According to hybrid DFT (HSE06), neutral interstitial Cr in RbScCr<sub>2</sub>O<sub>8</sub> (rubidium scandium chromium oxide) (space group C2/m, No. 12) (supercell size: 36 atoms, reference: pure elements) (remark: doubtful: the cell isn't fully relaxed) has a defect formation energy of -1.6 eV.
At the DFT (PBEsol) level, a neutral Sb monovacancy (site 2 of 3) in As<sub>4</sub>Ga<sub>8</sub>PSb<sub>3</sub> (space group R3m, No. 160) (supercell size: 48 atoms, reference: pure elements) (remark: doubtful) shows a defect formation energy of 2.0 eV.